Calculated properties

Calculations on an N atom (bonded to 5 Ti at 2.08 to 2.13 Å; 2.4 Å into the electrode from the electrode's outer plane) in a stack of monoclinic HfO2(010) between TiN(001) electrodes with 7.5 more O per nm² with r²SCAN ΔSCF (remark: atoms' shifts narrowly missed their lab check; one small model of the interface) yield a core-level N 1s binding energy (from the Fermi level, calibrated to one measured line) of 396.60 eV and a core-level N 1s binding-energy shift (relative to the mean line inside the electrode) of -0.46 eV.
Calculations on MeCpH adsorbed on hydroxylated α-Al2O3(0001), with 15.3 bridging OH per nm² (molecular adsorption, coverage 0.73 nm⁻²) with r²SCAN+rVV10 yield a net Bader charge on the adsorbate of 0.03 e and a vacuum level shift on adsorption of -0.01 eV.
With PBEsol ΔSCF on r²SCAN+rVV10 geometries, we obtain for a Mo atom (bonded to 2 O and 2 Cl, and to 3 Co and 2 Si of the surface) of intact adsorbed MoO2Cl2 on clean CoSi2(111) with the surface stacking sequence Si/Co/Si (adsorbate coverage of 0.91 per nm²) (remark: not checked against measurements; partly dissociated, with a bond stretched by over 18%; less sure for a transition metal in a compound) a core-level Mo 3d5/2 binding-energy shift (relative to Mo bonded to 2 O and 2 Cl in gaseous MoO2Cl2, after adding the adsorbate-free surface's work function) of -5.47 eV.
Calculations on a substitutional platinum impurity at the gallium site in GaN (spin-polarized, total moment 2 μB at charge state -1 and 1 μB at charge state -2) with HSE06 (remark: such values missed their lab check) yield a relaxation energy (charge -1, from the geometry of charge -2) of 0.83 eV, a Huang Rhys factor (charge -1, from the geometry of charge -2) of 40, an effective phonon energy (charge -1, along the -1/-2 configuration coordinate) of 18 meV, a relaxation energy (charge -2, from the geometry of charge -1) of 0.71 eV, a Huang Rhys factor (charge -2, from the geometry of charge -1) of 39 and an effective phonon energy (charge -2, along the -1/-2 configuration coordinate) of 15 meV.